zirconium disulfide (ZrS2) (space group R-3m, no. 166) (under biaxial strain of -3% in the (0001) plane) was studied in rev-vdW-DF2, where its ΔE vs. the undeformed cell equals 21.45 meV atom⁻¹ and its mean in-plane stress σ∥ (positive = tensile) equals -5.072 GPa.